Calculated properties

Compound & Symmetry & System & Method & Remark & Result \\
\hline
LuAG (Lu3Al5O12) & - & lutetium self-interstitial (Lu_{i}), growth conditions giving the lowest defect formation energy & r2SCAN with HSE06 band edges & further charges may be stable & formation energy in the +2 charge state with the Fermi level at the valence band maximum -0.86 eV \\
monoclinic ordered In0.75Al0.25N & Cm & aluminum-on-indium antisite defect (AlIn), Wyckoff position 2a at (0, 0, 0), chemical potentials set by the host's decomposition phases & r2SCAN with HSE06 band edges & - & formation energy in the 0 charge state with the Fermi level at the valence band maximum 0.10 eV \\
La4Zr3O12 & P1 & Nb on Zr's site, site 1a at 0.72 0.41 0.88, in the growth that favours it most & r2SCAN with HSE06 band edges & - & formation energy in the +1 charge state with the Fermi level at the valence band maximum -3.48 eV; formation energy in the 0 charge state with the Fermi level at the valence band maximum 0.69 eV; formation energy in the -1 charge state with the Fermi level at the valence band maximum 5.35 eV; formation energy in the -2 charge state with the Fermi level at the valence band maximum 10.12 eV; formation energy in the -3 charge state with the Fermi level at the valence band maximum 14.96 eV \\
MgGeTeO6 & P-31c & Al on Ge's site, in equilibrium with the phases into which the crystal would decompose & r2SCAN with HSE06 band edges & further charges may be stable & formation energy in the 0 charge state with the Fermi level at the valence band maximum 1.78 eV \\
tetragonal Ba3 O5 Si1 & I4/mcm & vanadium atom occupying a silicon lattice site, growth conditions giving the lowest defect formation energy & r2SCAN with HSE06 band edges & - & formation energy in the +2 charge state with the Fermi level at the valence band maximum -2.43 eV; formation energy in the +1 charge state with the Fermi level at the valence band maximum -2.82 eV; formation energy in the 0 charge state with the Fermi level at the valence band maximum 0.13 eV; formation energy in the -1 charge state with the Fermi level at the valence band maximum 3.86 eV; formation energy in the -2 charge state with the Fermi level at the valence band maximum 8.44 eV; formation energy in the -3 charge state with the Fermi level at the valence band maximum 13.54 eV \\
cubic Hf3N4 & I-43d & Ta on Hf's site, in equilibrium with the phases into which the crystal would decompose & r2SCAN with HSE06 band edges & further charges may be stable & formation energy in the +1 charge state with the Fermi level at the valence band maximum -0.44 eV; formation energy in the 0 charge state with the Fermi level at the valence band maximum 1.51 eV \\
monoclinic Cu1 Nb13 O33 & C2/m & niobium-on-copper antisite defect (NbCu), growth conditions giving the lowest defect formation energy & r2SCAN with HSE06 band edges & further charges may be stable; By its imaginary polar vibration the perfect crystal would distort at 0 K, and these numbers are for the undistorted form & formation energy in the +4 charge state with the Fermi level at the valence band maximum -0.79 eV; formation energy in the +3 charge state with the Fermi level at the valence band maximum 0.18 eV; formation energy in the +2 charge state with the Fermi level at the valence band maximum 1.75 eV \\
monoclinic Ca2 La1 Nb1 O6 & Pc & lanthanum-on-niobium antisite defect (LaNb), growth conditions giving the lowest defect formation energy & r2SCAN with HSE06 band edges & - & formation energy in the +2 charge state with the Fermi level at the valence band maximum 2.11 eV; formation energy in the -1 charge state with the Fermi level at the valence band maximum 6.01 eV; formation energy in the -2 charge state with the Fermi level at the valence band maximum 7.70 eV \\
Li2TaNbO6 & R3 & Ta on Nb's site, in the growth that favours it most & r2SCAN with HSE06 band edges & further charges may be stable & formation energy in the +4 charge state with the Fermi level at the valence band maximum -3.48 eV; formation energy in the +3 charge state with the Fermi level at the valence band maximum -2.53 eV; formation energy in the +2 charge state with the Fermi level at the valence band maximum -1.58 eV; formation energy in the 0 charge state with the Fermi level at the valence band maximum -0.04 eV \\
trigonal C1 N2 O2 Sm2 & P-3m1 & hafnium atom occupying a samarium lattice site (HfSm), growth conditions giving the lowest defect formation energy & r2SCAN with HSE06 band edges & - & formation energy in the +1 charge state with the Fermi level at the valence band maximum -1.87 eV \\
trigonal Ba3 Nb2 O9 Zn1 & P-3m1 & niobium-on-zinc antisite defect (NbZn), growth conditions giving the lowest defect formation energy & r2SCAN with HSE06 band edges & further charges may be stable & formation energy in the +3 charge state with the Fermi level at the valence band maximum -10.30 eV; formation energy in the +2 charge state with the Fermi level at the valence band maximum -6.49 eV; formation energy in the +1 charge state with the Fermi level at the valence band maximum -2.58 eV; formation energy in the 0 charge state with the Fermi level at the valence band maximum 1.24 eV \\
orthorhombic La1 O9 Sb3 & Cmcm & nickel atom occupying an antimony lattice site (NiSb), 8f site at (0, 0.38, 0.59), most favorable growth conditions for the defect & r2SCAN with HSE06 band edges & further charges may be stable & formation energy in the +1 charge state with the Fermi level at the valence band maximum 3.26 eV; formation energy in the 0 charge state with the Fermi level at the valence band maximum 4.02 eV; formation energy in the -1 charge state with the Fermi level at the valence band maximum 5.26 eV; formation energy in the -2 charge state with the Fermi level at the valence band maximum 7.90 eV; formation energy in the -3 charge state with the Fermi level at the valence band maximum 11.25 eV \\
InAl3N4 & Cm & Mn on In's site, in equilibrium with the phases into which the crystal would decompose & r2SCAN with HSE06 band edges & - & formation energy in the +1 charge state with the Fermi level at the valence band maximum -1.08 eV; formation energy in the 0 charge state with the Fermi level at the valence band maximum 0.47 eV \\
monoclinic B1 Ga7 N8 & Cm & nitrogen self-interstitial (N_{i}), growth conditions giving the lowest defect formation energy & r2SCAN with HSE06 band edges & further charges may be stable & formation energy in the +3 charge state with the Fermi level at the valence band maximum 1.40 eV \\
β-Ga2O3 & C2/m & Pb on Ga's site, site 4i at 0.34 0 0.19, in the growth that favours it most & r2SCAN with HSE06 band edges & - & formation energy in the +1 charge state with the Fermi level at the valence band maximum -1.08 eV \\
Bi4V2O11 & P-1 & Pb on Bi's site, site 2i at 0.26 0.09 0.35, in the growth that favours it most & r2SCAN with HSE06 band edges & - & formation energy in the +1 charge state with the Fermi level at the valence band maximum 0.48 eV \\